Simulation summary

1. Ta4C2N(10-17) surface (space group R-3m, #166): r2SCAN specific surface energy 2.03 J/m2
2. Y4RuCd (space group F-43m), (100) surface: r2SCAN specific surface energy 1.15 J/m2
3. ScTaN2 (space group P63/mmc), (10-10) surface: r2SCAN specific surface energy 2.42 J/m2
4. Rb2TaF7 (space group Pmmn), (101) surface: r2SCAN specific surface energy 0.16 J/m2
5. Hf3SnC (hafnium tin carbide) (space group Cmcm, #63), (011) facet: r2SCAN specific surface energy 1.83 J/m2
6. InGaTe3 (indium gallium telluride) (space group Cc, #9), (010) facet: PBEsol specific surface energy 0.31 J/m2
7. GdNi2 (space group Fd-3m), (331) surface: r2SCAN specific surface energy 1.54 J/m2
8. FeNbTe3 (iron niobium telluride) (space group P21/m, #11), (100) facet: r2SCAN+rVV10 specific surface energy 0.18 J/m2
9. intermetallic CaTa2Al4(110) surface (space group I4/mmm, #139): r2SCAN specific surface energy 1.62 J/m2
10. Sc3AlN2 (scandium aluminum nitride) (space group P63/mmc, #194), (20-21) facet: PBEsol specific surface energy 1.56 J/m2
11. ScHf5Si4 (space group Amm2), (013) surface: r2SCAN specific surface energy 2.25 J/m2
12. FeB-type HfSi (space group Pnma), (210) surface: r2SCAN specific surface energy 1.58 J/m2
13. HfTi2N2 (hafnium titanium nitride) (space group R-3m, #166), (01-18) facet: r2SCAN specific surface energy 2.12 J/m2
14. CaNb2O6 (calcium niobium oxide) (space group P21/c, #14), (101) facet: r2SCAN specific surface energy 1.06 J/m2
15. GdV6Sn6 (space group P6/mmm), (20-21) surface: r2SCAN specific surface energy 1.42 J/m2
16. La2BeO4 (space group Pnma), (110) surface: r2SCAN specific surface energy 0.81 J/m2